- transition state for diffusion of C into the Si/Ti-terminated C54-TiSi2(131) surface, axes a < b < c, 1.4 C atoms/nm², between its most stable site on the surface and that up to 2.15 Å deep: rev-vdW-DF2 (remark: the highest saddle may be that of a move along the surface; the saddle leads to a state with a displaced host atom) largest atomic displacement in the host lattice 1.44 Å, host-lattice strain energy 1.60 eV